Simulation summary

At the optB88-vdW//r2SCAN+rVV10 level, the reaction Cl* + GeH4 → H* + GeH3Cl on Cl-passivated Si(100)-2×1 with each dimer atom bonded to one Cl (1.18 nm² surface unit cell) (remark: not checked against measurements) shows an E(adsorbed products) − E(separated reactants) of 0.20 eV and a reaction energy from the separated reactants to the separated products of 0.26 eV.